Compound & Symmetry & Case & lab value & Theory & Result \\
\hline
cubic InCuCoTi & F$\bar{4}$3m, cubic & - & - & RPA@r2SCAN & E$_{f}$ -0.17 eV per atom \\
orthorhombic AlZnMg$_{6}$ & Amm2, orthorhombic & - & - & DFT-LDA & average volume per atom 19.5 Å^3/atom \\
tetragonal Cu$_{3}$AgPd$_{2}$ & P4/mmm, tetragonal & - & - & GGA-PBEsol & softest optical mode frequency at q = 0 (negative if unstable) 106.4 cm^-1; ab-plane electron-phonon resistivity at 300 K 2.786 uOhm cm; ρ$_{c}$ (phonon-limited, 300 K) 2.800 uOhm cm; λ 0.100; electron mean free path at 300 K 49.26 nm \\
Cs2InCl5 & I4mm & - & - & r²SCAN & unit cell dimension a 7.735 Å; unit cell dimension c 9.795 Å; D$_{calc}$ 3.162 g/cm³; mean nearest-neighbor separation 2.747 Å \\
InN & F-43m & -1.2% uniaxial strain along [111] & unstrained InN (zincblende, F-43m): band gap 0.61 eV (direct) & HSE & calculated band gap 0.46 eV \\
tetragonal Mg$_{2}$SrSi$_{2}$ & I4/mmm, tetragonal & - & - & vdW-DF & density of states within about 0.2 eV of the Fermi energy 0.279 states/eV per atom \\
tetragonal Zr$_{2}$N$_{2}$O & I4/mmm, tetragonal & - & - & PET-MAD-S 1.6 (machine-learned potential) & Voigt–Reuss–Hill shear modulus 38.32 GPa; Young's modulus (Voigt–Reuss–Hill average) 105.5 GPa; C$_{11}$ 171.2 GPa; C$_{12}$ 123.2 GPa; C$_{13}$ 112.2 GPa; C$_{33}$ 263.5 GPa \\
tetragonal ordered In$_{0.2}$Al$_{0.8}$Sb & I$\bar{4}$m2, tetragonal & - & - & HSE03 & calculated band gap 1.51 eV \\
rhombohedral FeLiF$_{6}$ & R$\bar{3}$, rhombohedral & +3.6% shear strain between [0001] and [11-20] & - & HSE & calculated band gap 4.00 eV \\
trigonal Ga$_{3}$BN$_{3}$As & P3m1, trigonal & - & - & HSE & C$_{13}$ 66.99 GPa; C$_{33}$ 404.6 GPa; C$_{44}$ 90.80 GPa; VRH Poisson's ratio 0.227; Vickers hardness (empirical model) 17.66 GPa; polycrystalline longitudinal elastic wave velocity v$_{l}$ 7.543 km s⁻¹ \\
tetragonal ordered Sn$_{0.5}$Si$_{0.5}$O$_{2}$ & I$\bar{4}$, tetragonal & -3.6% uniaxial strain along [100] & - & PET-OMat-S (machine-learned potential) & strain energy 2.645 meV atom⁻¹; longitudinal stress in uniaxial tension (+) or compression (−) -1.247 GPa \\
rhombohedral RhScH$_{6}$ & R$\bar{3}$m, rhombohedral & - & - & GGA-PBEsol & bulk modulus B$_{0}$ 94 GPa \\